ZnAlAsS [Pmn21] by r2SCAN+rVV10 -> modulus of rigidity (G) 39 GPa, E 101 GPa
Bi$_2$GeS$_4$ [R$\bar{3}$m] by r2SCAN+rVV10 -> modulus of rigidity (G) 25 GPa, E 62 GPa
BaNiIr$_2$ [R3m] by DFT (r2SCAN) -> modulus of rigidity (G) 37 GPa, E 98 GPa
Sr$_2$GeN$_2$ [P4$_2$/mbc] by DFT (r2SCAN) -> modulus of rigidity (G) 40 GPa, E 101 GPa